Formula	Symmetry	System	Theory	Remark	Result
bare Mo(110)	-	F atom (in C4F4; bonded to C, and to Mo of the surface; one of 2 alike) of reacted hexafluorobutadiene (split into C4F4 (on Mo) and 2 × F (on Mo)), coverage 0.89 per nm²	r2SCAN ΔSCF on r2SCAN+rVV10 geometries	its lab check passed, but had no case like this; other products may be lower	F 1s core-level binding energy relative to EF (calibrated against one experimental peak) 685.24 eV
beta-Ga2O3	C2/m	W on Ga's site, octahedral Ga site, charge +3, no free-carrier scattering, averaged over directions	r2SCAN + T-matrix and Boltzmann transport	this method missed its lab check on dopants that give free carriers; the defect's scattering is probably a little low; the change in the bonds probably reaches beyond the atoms calculated	defect concentration for a 10% reduction in lattice thermal conductivity at 300 K 9.4e+18 cm^-3; defect concentration for a 50% reduction in lattice thermal conductivity at 300 K 1.6e+20 cm^-3
SiO2/Si(001) interface with a nearby oxygen vacancy	-	1.3 Å into the amorphous SiO2 from interface 1, total charge +1, reaction: Si-H-Si → Si-Si + H on a nearby anion	r2SCAN + transition-state theory with a kT/h prefactor	one path at one site in one model; not checked against measurements	log10 of the ZPE-corrected forward rate constant in s⁻¹ at 125 °C -14.9; log10 of the ZPE-corrected forward rate constant in s⁻¹ at 400 °C -3.3
gas-phase reaction Al(CH3CH(CH2)CH3)2(Me-amd) → Al(CH3NC(CH2)NCH3)(CH3CH(CH2)CH3) + CH3CH(CH3)CH3	-	Me-amd: N,N'-dimethylacetamidinate	rev-vdW-DF2//PBE0-D3(BJ)	the same calculation in ωB97M-V missed its lab check on main-group barriers	activation enthalpy ΔH‡ at 298 K, one step 222.4 kJ/mol
the gas-phase abstraction Pt(MeCp)(CH3)3 + OH → Pt(cyclo[C(CH2)CHCHCHCH])(CH3)3 + H2O	-	-	ωB97X-D3(BJ)	-	distance between the C and H atoms of the reacting bond in the first reactant 1.10 Å; Mayer bond order (MBO) of the reactive C–H bond in the first reactant 0.95; Hirshfeld partial charge on the Pt atom of the first reactant 0.49 e; partial charge on the reacting carbon atom of the first reactant (Hirshfeld) -0.11 e
chlorine-assisted abstraction Si2H6* + Cl* → SiH3SiH2* + HCl* on Ni-terminated δ-Ni2Si(100) (axes b < a < c)	-	-	harmonic transition-state theory on optB88-vdW//rev-vdW-DF2	the same calculation in rev-vdW-DF2 missed its lab check on barriers	base-10 logarithm of the per-site forward rate constant in s⁻¹ at 200 °C and unit coverages 0.2; base-10 logarithm of the per-site forward rate constant in s⁻¹ at 300 °C and unit coverages 2.5; base-10 logarithm of the per-site forward rate constant in s⁻¹ at 400 °C and unit coverages 4.1
pair of neutral Cs and Hf atoms in vacuum	-	ΔE = E_pair − ΣE_atom, lowest electronic state identified	scalar-relativistic Hartree-Fock	not checked against measurements; lacks spin-orbit coupling, which matters here	interaction energy ΔE_int at 2 Å 9.911 eV; interaction energy ΔE_int at 2.2 Å 5.324 eV; interaction energy ΔE_int at 2.4 Å 2.942 eV; interaction energy ΔE_int at 2.6 Å 1.683 eV; interaction energy ΔE_int at 2.8 Å 0.975 eV; interaction energy ΔE_int at 3 Å 0.556 eV
RuAl(110)-supported Rh_3 cluster (bare support)	-	most stable cluster geometry obtained, surface reaction not included	r2SCAN+rVV10	this method missed its lab check; the program warned about an electronic state; the slab's magnetism may be an artefact	energy gain per atom on clustering of isolated adatoms (positive if clustering is favorable) 0.38 eV; energy to remove one atom from the cluster as an isolated adatom 0.71 eV; formation energy per atom relative to the bulk metal 0.58 eV; cohesive energy per atom of the adsorbed cluster, including its bonding to the surface, vs. free atoms (positive = bound) 5.20 eV
low-density a-InGaZnO4 (ρ = 5.24 g/cm³)	-	Zn atom (bonded to 4 O at 1.88 to 2.21 Å), melt-quench model no. 2, without defects	r2SCAN with semicore states	such values missed their lab check; a learned potential made the glass; the sign means little, as η is near 1	C_Q (e²qQ/h) of ⁶⁷Zn -32.7 MHz
amorphous In-Ga-Zn oxide (In:Ga:Zn = 1:3:2)	-	O atom (neighbours Zn at 1.85 Å (which has 4 O), Ga at 1.85 Å (4 O), Ga at 1.88 Å (4 O)), defect-free, quenched sample 4, 1 eV broadening, energy scale calibrated to ZnO's measured peak	LAK with a full core hole on r2SCAN geometries	not checked against measurements; a learned potential made the glass	O K-edge XAS peak cross-section (1st of 2 peaks) 1.10 Mb; oxygen K-edge photoabsorption cross section at peak 2 of 2 0.43 Mb
Ti adatom at the S surface of suspended single-layer Janus 2H-MoSSe	-	-	HSE06	such sites, shapes and spins missed their lab check	μ_spin, net, at charge +2 2 μB; nearest-neighbor Ti–S distance in charge state +2 2.44 Å; out-of-plane height of Ti above the monolayer's outer atomic plane in the +2 charge state 1.54 Å; net Bader charge of Ti in the +2 charge state 1.43 e; μ_spin, net, at charge +1 3 μB; nearest-neighbor Ti–S distance in charge state +1 2.44 Å
polar orthorhombic (Pca21) HfO2 with Lu on 3.12% of the cation sites and Nb on 3.12% of the cation sites	-	stress-free, one quasi-random Hf30LuNbO64 cell	r²SCAN	not checked against measurements	one third of the trace of the optical dielectric tensor 4.75